DFT results

At the HSE06 at r2SCAN's lattice level, a complex of a substitutional oxygen dopant and a substitutional oxygen dopant in diamond (C) (q = -2, point group C_2h) shows an O–C separation averaged over 2 neighbouring C atoms around the defect's other O atom of 1.357 Å and a ⟨d(O–C)⟩ over 2 C neighbors of one of the defect's two O atoms of 1.357 Å.